First-principles data

NiCoPuO6 (P-31c) / r2SCAN+U / Co quadrupolar coupling constant C<sub>Q</sub> (absolute value) 28.9 MHz / maximum cobalt nuclear quadrupole resonance (NQR) frequency 6.19 MHz / V<sub>zz</sub>(O) -8.03 ×10²¹ V/m² / EFG asymmetry parameter η at the O site 0.28 / O quadrupolar coupling constant C<sub>Q</sub> (absolute value) 4.97 MHz / maximum oxygen nuclear quadrupole resonance (NQR) frequency 1.47 MHz
CuPd<sub>2</sub>Zr (Pmmn, #59) / DFT (r2SCAN) / Pd quadrupolar coupling constant C<sub>Q</sub> (absolute value) 47.4 MHz / maximum palladium nuclear quadrupole resonance (NQR) frequency 13.5 MHz / V<sub>zz</sub>(Cu) 5.50 ×10²¹ V/m² / EFG asymmetry parameter η at the Cu site 0.19 / Cu quadrupolar coupling constant C<sub>Q</sub> (absolute value) 29.3 MHz / maximum copper nuclear quadrupole resonance (NQR) frequency 14.7 MHz
Zn<sub>3</sub>Pd<sub>2</sub>Hf<sub>3</sub> (P-62m, #189) / DFT (r2SCAN) / Pd quadrupolar coupling constant C<sub>Q</sub> (absolute value) 125 MHz / maximum palladium nuclear quadrupole resonance (NQR) frequency 37.6 MHz / V<sub>zz</sub>(Zn) -4.02 ×10²¹ V/m² / EFG asymmetry parameter η at the Zn site 0.74 / Zn quadrupolar coupling constant C<sub>Q</sub> (absolute value) 11.9 MHz / maximum zinc nuclear quadrupole resonance (NQR) frequency 3.27 MHz
Au<sub>2</sub>BaGeSe<sub>2</sub>S<sub>2</sub> (C2, #5) / r2SCAN+rVV10 / S quadrupolar coupling constant C<sub>Q</sub> (absolute value) 20.7 MHz / maximum sulfur nuclear quadrupole resonance (NQR) frequency 11.7 MHz
MgAs<sub>2</sub>Se<sub>4</sub> (R-3m, #166) / r2SCAN+rVV10 / As quadrupolar coupling constant C<sub>Q</sub> (absolute value) 1.49 MHz / maximum arsenic nuclear quadrupole resonance (NQR) frequency 0.747 MHz
Rb2CuF6 (I4/mmm) / DFT (r2SCAN) / Cu quadrupolar coupling constant C<sub>Q</sub> (absolute value) 75.7 MHz / maximum copper nuclear quadrupole resonance (NQR) frequency 37.9 MHz
TcReTa<sub>6</sub> (I4/mmm, #139) / DFT (r2SCAN) / Tc quadrupolar coupling constant C<sub>Q</sub> (absolute value) 10.8 MHz / maximum technetium nuclear quadrupole resonance (NQR) frequency 1.81 MHz
PtScCa (Pnma, #62) / DFT (r2SCAN) / Sc quadrupolar coupling constant C<sub>Q</sub> (absolute value) 5.42 MHz / maximum scandium nuclear quadrupole resonance (NQR) frequency 1.16 MHz
NbRbBr<sub>3</sub>Cl<sub>3</sub> (R3m, #160) / r2SCAN+rVV10 / Nb quadrupolar coupling constant C<sub>Q</sub> (absolute value) 0.733 MHz / maximum niobium nuclear quadrupole resonance (NQR) frequency 0.122 MHz / V<sub>zz</sub>(Br) 17.1 ×10²¹ V/m² / EFG asymmetry parameter η at the Br site 0.34 / Br quadrupolar coupling constant C<sub>Q</sub> (absolute value) 128 MHz / maximum bromine nuclear quadrupole resonance (NQR) frequency 65.2 MHz
Ce2O2S (P-3m1) / DFT (r2SCAN) / S quadrupolar coupling constant C<sub>Q</sub> (absolute value) 2.07 MHz / maximum sulfur nuclear quadrupole resonance (NQR) frequency 1.03 MHz
Pt<sub>9</sub>Sc<sub>2</sub>Ge (P4/mmm, #123) / DFT (r2SCAN) / Ge quadrupolar coupling constant C<sub>Q</sub> (absolute value) 1.37 MHz / maximum germanium nuclear quadrupole resonance (NQR) frequency 0.229 MHz
Mn<sub>4</sub>ZrB<sub>2</sub> (Cmmm, #65) / DFT (r2SCAN) / B quadrupolar coupling constant C<sub>Q</sub> (absolute value) 0.258 MHz / maximum boron nuclear quadrupole resonance (NQR) frequency 0.130 MHz
SnGa<sub>2</sub>BaSe<sub>6</sub> (C2/c, #15) / r2SCAN+rVV10 / Ga quadrupolar coupling constant C<sub>Q</sub> (absolute value) 15.8 MHz / maximum gallium nuclear quadrupole resonance (NQR) frequency 8.05 MHz / V<sub>zz</sub>(Sn) 14.2 ×10²¹ V/m² / EFG asymmetry parameter η at the Sn site 0.10
Zr3NiAl2C (Fd-3m) / DFT (r2SCAN) / Ni quadrupolar coupling constant C<sub>Q</sub> (absolute value) 1.36 MHz / maximum nickel nuclear quadrupole resonance (NQR) frequency 0.680 MHz / V<sub>zz</sub>(Al) -0.08 ×10²¹ V/m² / EFG asymmetry parameter η at the Al site 0.00 / Al quadrupolar coupling constant C<sub>Q</sub> (absolute value) 0.274 MHz / maximum aluminum nuclear quadrupole resonance (NQR) frequency 0.082 MHz
Al<sub>2</sub>Au<sub>10</sub>Ca (Fmmm, #69) / DFT (r2SCAN) / Al quadrupolar coupling constant C<sub>Q</sub> (absolute value) 2.55 MHz / maximum aluminum nuclear quadrupole resonance (NQR) frequency 0.741 MHz
Co<sub>8</sub>NiS<sub>8</sub> pentlandite / DFT (r2SCAN) / Co quadrupolar coupling constant C<sub>Q</sub> (absolute value) 31.0 MHz / maximum cobalt nuclear quadrupole resonance (NQR) frequency 6.62 MHz
LuLiP<sub>4</sub>O<sub>12</sub> (C2/c, #15) / DFT (r2SCAN) / Lu quadrupolar coupling constant C<sub>Q</sub> (absolute value) 768 MHz / maximum lutetium nuclear quadrupole resonance (NQR) frequency 155 MHz
Na<sub>2</sub>Rb<sub>2</sub>P<sub>2</sub>Se<sub>6</sub> (C2/m, #12) / r2SCAN+rVV10 / Na quadrupolar coupling constant C<sub>Q</sub> (absolute value) 0.114 MHz / maximum sodium nuclear quadrupole resonance (NQR) frequency 0.060 MHz / V<sub>zz</sub>(P) 0.23 ×10²¹ V/m² / EFG asymmetry parameter η at the P site 0.20
Rh<sub>3</sub>Zr<sub>2</sub>Sc<sub>2</sub> (R-3m, #166) / DFT (r2SCAN) / Zr quadrupolar coupling constant C<sub>Q</sub> (absolute value) 26.0 MHz / maximum zirconium nuclear quadrupole resonance (NQR) frequency 7.79 MHz
AuNiNb<sub>2</sub> (P4/mmm, #123) / DFT (r2SCAN) / Ni quadrupolar coupling constant C<sub>Q</sub> (absolute value) 11.4 MHz / maximum nickel nuclear quadrupole resonance (NQR) frequency 5.68 MHz
Rb3KMn2Cl8 (No. 164) / r2SCAN+U+rVV10 / Mn quadrupolar coupling constant C<sub>Q</sub> (absolute value) 29.5 MHz / maximum manganese nuclear quadrupole resonance (NQR) frequency 8.85 MHz
SrNi2Ga9 (P6/mmm) / DFT (r2SCAN) / Ni quadrupolar coupling constant C<sub>Q</sub> (absolute value) 5.14 MHz / maximum nickel nuclear quadrupole resonance (NQR) frequency 2.57 MHz
GaPdSrGe<sub>2</sub> (I-4m2, #119) / DFT (r2SCAN) / Pd quadrupolar coupling constant C<sub>Q</sub> (absolute value) 53.6 MHz / maximum palladium nuclear quadrupole resonance (NQR) frequency 16.1 MHz / V<sub>zz</sub>(Ga) -4.41 ×10²¹ V/m² / EFG asymmetry parameter η at the Ga site 0.00 / Ga quadrupolar coupling constant C<sub>Q</sub> (absolute value) 18.2 MHz / maximum gallium nuclear quadrupole resonance (NQR) frequency 9.12 MHz
RhCrAsO<sub>6</sub> (P-31c, #163) / r2SCAN+U / O quadrupolar coupling constant C<sub>Q</sub> (absolute value) 6.69 MHz / maximum oxygen nuclear quadrupole resonance (NQR) frequency 1.77 MHz